Q: What does rev-vdW-DF2 give for CHOH adsorbed on Rh(111) precovered with 1.3 (Cp) per nm² (1.57 nm² cell)?
A: The d(C_ads–Rh_surf), shortest is 2.05 angstrom, the carbon–hydrogen bond length in the adsorbate is 1.11 angstrom, the carbon–oxygen bond length in the adsorbate is 1.37 angstrom and the oxygen–hydrogen bond length in the adsorbate is 0.99 angstrom.